the transition state of the gas-phase ligand exchange Ta((CH3)3CN)(N(CH3)2)3 + SiH2Cl2 → Ta((CH3)3CN)(N(CH3)2)2Cl + SiH2ClN(CH3)2, singlet path, step 2 of 2
functional: ωB97X-D3(BJ)
Ta-N bond length (bond that breaks during the reaction): 2.30 angstrom
Mayer bond order for the tantalum–nitrogen bond that undergoes cleavage in the reaction: 0.42
Si-Cl bond length (bond that breaks during the reaction): 2.33 angstrom
Mayer bond order for the silicon–chlorine bond that undergoes cleavage in the reaction: 0.67
Ta–Cl distance (bond formed in the reaction): 2.61 angstrom
Mayer bond order of the Ta–Cl bond formed in the reaction: 0.49